First-principles data

1. GaMe3 adsorbed on bare 4H-SiC(11-20), coverage 0.93 per nm², intact: r2SCAN+rVV10 (remark: partly dissociated, with a bond stretched by over 18%; at best metastable, as a reacted form is lower in r2SCAN+rVV10) shortest bond from adsorbate C to surface Si 1.90 Å, shortest bond from adsorbate Ga to surface C 1.92 Å, largest change in Ga-C bond length on adsorption 0.505 Å, largest change in C-H bond length on adsorption 0.016 Å
2. CHCHNH on the Co/Si-terminated (110) surface of CoSi2: rev-vdW-DF2 shortest bond from adsorbate C to surface Si 1.87 Å, shortest bond from adsorbate C to surface Co 2.05 Å, shortest bond from adsorbate N to surface Si 1.83 Å, shortest bond from adsorbate N to surface Co 2.06 Å, C-H bond length within the adsorbate 1.09 Å, C-C bond length within the adsorbate 1.41 Å